transition-state theory on optB88-vdW//r2SCAN+rVV10 (no better than guessing on published processes) gives the initial uptake of tricarbonyl(2,3-dimethylbutadiene)ruthenium after the inhibitor butylphosphonic acid (100 Pa; a full layer wherever it stays) on bare Ru(0001) versus amorphous SiO2 with 4.1 OH per nm² (precursor at 10 Pa) (remark: r2SCAN+rVV10 missed its lab check on sticking probabilities; first steps on ideal surfaces, not a film's selectivity; one patch of a glass that a learned potential made; the slab has a lower form; this approach missed its lab check on selectivity; uptake on Ru(0001) is rough; uptake on SiO2 may be too high) a lg of the substrate-to-substrate uptake rate ratio, Ru(0001) divided by SiO2, T = 150 °C of -54.1 and a lg of the substrate-to-substrate uptake rate ratio, Ru(0001) divided by SiO2, T = 250 °C of -44.1.